Computed values

Na2SbO3F in I4mm; AM05; computed smallest direct gap 1.917 eV